{"formula": "tetragonal SrTiO3", "sg": "I4/mcm", "case": "Pd on Ti's site, charge -2, spin 1, about Ci symmetry, nucleus: Ti with 6 O at 1.80 to 2.02 Å, 3.9 Å from the atom with the most spin, mean of 4 alike", "xc": "DD-PBE0 on HSE06 geometries", "remark": "hardly checked against measurements for such a metal; much of the isotropic part may be the PAW potential's error; some of the distortion may be the host's own; the orbital term is left out, and may be large", "isotropic hyperfine parameter a for ⁴⁷Ti [MHz]": -3.75}
{"formula": "ferroelectric orthorhombic hafnium oxide", "case": "Ti-on-Hf substitution neighboring a Sc-on-Hf substitution, charge 0, spin 1/2, about C1 symmetry, nucleus: Ti with 7 O at 1.98 to 2.28 Å, part of the defect, 2.03 Å from the atom with the most spin", "xc": "HSE06 hybrid DFT", "remark": "transition-metal guests' couplings missed their lab check; a lower, rearranged state exists; much of the isotropic part may be the PAW potential's error; the electron may be partly the host's own; the orbital term is left out, and may be large", "isotropic hyperfine parameter a for ⁴⁷Ti [MHz]": 4.20}
{"formula": "anatase (titanium dioxide)", "case": "N-on-O substitution neighboring a Mg-on-Ti substitution, charge 0, spin 1/2, about Cs symmetry, nucleus: Ti with 5 O at 1.85 to 2.11 Å and 1 N at 1.95 Å, 1.95 Å from the atom with the most spin", "xc": "r2SCAN on HSE06 geometries", "remark": "in a test radical the isotropic part was over 25% off the all-electron value", "isotropic hyperfine parameter a for ⁴⁷Ti [MHz]": 5.67, "dipolar hyperfine constant T for ⁴⁷Ti (A∥ = a_iso + 2T) [MHz]": 0.25}
{"formula": "ordered Hf₀.₅Zr₀.₅O₂", "sg": "Pc, monoclinic", "case": "Ti-on-Hf substitution neighboring an Al-on-Hf substitution, polar orthorhombic phase, Hf and Zr in alternate (001) planes, charge -2, spin 1/2, about C1 symmetry, nucleus: Ti with 6 O at 1.98 to 2.19 Å, part of the defect and with the most spin", "xc": "HSE06 hybrid DFT", "remark": "transition-metal guests' couplings missed their lab check; much of the isotropic part may be the PAW potential's error; the orbital term is left out, and may be large", "isotropic hyperfine parameter a for ⁴⁷Ti [MHz]": 42.3}
{"formula": "bixbyite indium oxide", "case": "O interstitial neighboring a Ti-on-In substitution, charge +2, spin 1/2, on the In site with 6 O at a mean 2.19 Å, about C1 symmetry, nucleus: Ti with 7 O at 1.91 to 2.13 Å, part of the defect, 2.13 Å from the atom with the most spin", "xc": "DD-PBE0 on HSE06 geometries", "remark": "transition-metal guests' couplings missed their lab check", "isotropic hyperfine parameter a for ⁴⁷Ti [MHz]": 1.12, "dipolar hyperfine constant T for ⁴⁷Ti (A∥ = a_iso + 2T) [MHz]": 0.26}
{"formula": "monoclinic zirconia", "sg": "P2₁/c, monoclinic", "case": "Ti-on-Zr substitution neighboring a N-on-O substitution, charge +2, spin 1/2, on the O site with 3 Zr at a mean 2.09 Å, about C1 symmetry, nucleus: Ti with 6 O at 1.92 to 2.28 Å and 1 N at 2.02 Å, part of the defect, 2.02 Å from the atom with the most spin", "xc": "r2SCAN on HSE06 geometries", "remark": "transition-metal guests' couplings missed their lab check; much of the isotropic part may be the PAW potential's error; the orbital term is left out, and may be large; in a test radical the isotropic part was over 25% off the all-electron value", "isotropic hyperfine parameter a for ⁴⁷Ti [MHz]": 3.34}
{"formula": "AlN (aluminum nitride)", "case": "Ti-on-Al substitution neighboring a Hf-on-Al substitution, charge +1, spin 1/2, about Cs symmetry, nucleus: Ti with 4 N at 1.94 to 2.08 Å, part of the defect and with the most spin", "xc": "HSE06 hybrid DFT", "remark": "transition-metal guests' couplings missed their lab check; much of the isotropic part may be the PAW potential's error; the orbital term is left out, and may be large", "isotropic hyperfine parameter a for ⁴⁷Ti [MHz]": 36.8}